DFT results

Task: estimate the r2SCAN+rVV10 result for C₂₂H₂₈Br₂N₄O₂PtS₂ (P1̄).
Answer: size of the S NMR quadrupolar coupling C_Q 31.1 MHz, highest zero-field quadrupole resonance frequency of the S nuclei 15.8 MHz, main component V_zz of the EFG tensor at Br 45.3 ×10²¹ V/m², EFG asymmetry parameter η at the Br site 0.28, size of the Br NMR quadrupolar coupling C_Q 338 MHz and highest zero-field quadrupole resonance frequency of the Br nuclei 171 MHz

Q: What does r2SCAN+U give for cerium gadolinium tantalum oxide (CeGd₂TaO₇) (Cmcm)?
A: The size of the Ta NMR quadrupolar coupling C_Q is 2181 MHz and the highest zero-field quadrupole resonance frequency of the Ta nuclei is 461 MHz.

Q: What does r2SCAN+rVV10 give for NbAsPCl₁₃ (Cmc2₁)?
A: The size of the As NMR quadrupolar coupling C_Q is 130 MHz, the highest zero-field quadrupole resonance frequency of the As nuclei is 65.4 MHz, the main component V_zz of the EFG tensor at P is -0.31 ×10²¹ V/m² and the EFG asymmetry parameter η at the P site is 0.69.

Task: estimate the r²SCAN result for potassium chromium hafnium sulfide (KCrHfS₄) (P2/m).
Answer: size of the Cr NMR quadrupolar coupling C_Q 4.53 MHz, highest zero-field quadrupole resonance frequency of the Cr nuclei 2.48 MHz, main component V_zz of the EFG tensor at Hf -3.54 ×10²¹ V/m², EFG asymmetry parameter η at the Hf site 0.46, size of the Hf NMR quadrupolar coupling C_Q 288 MHz and highest zero-field quadrupole resonance frequency of the Hf nuclei 60.5 MHz

Task: estimate the r²SCAN result for niobium nickel phosphide (Nb₄NiP) (P4/mcc).
Answer: size of the Ni NMR quadrupolar coupling C_Q 10.1 MHz, highest zero-field quadrupole resonance frequency of the Ni nuclei 5.03 MHz, main component V_zz of the EFG tensor at P 7.89 ×10²¹ V/m² and EFG asymmetry parameter η at the P site 0.00

Task: estimate the r2SCAN+U result for sodium mercury nickel fluoride (Na₂HgNiF₆) (P2₁/c).
Answer: size of the Ni NMR quadrupolar coupling C_Q 2.30 MHz and highest zero-field quadrupole resonance frequency of the Ni nuclei 1.18 MHz

Q: What does r²SCAN give for intermetallic LaTi₂Zn₉ (R3̄m)?
A: The size of the Ti NMR quadrupolar coupling C_Q is 1.00 MHz and the highest zero-field quadrupole resonance frequency of the Ti nuclei is 0.215 MHz.

Task: estimate the r²SCAN result for intermetallic Ba₂Mg₆Al₃ (P6̄2m).
Answer: size of the Al NMR quadrupolar coupling C_Q 2.92 MHz and highest zero-field quadrupole resonance frequency of the Al nuclei 0.868 MHz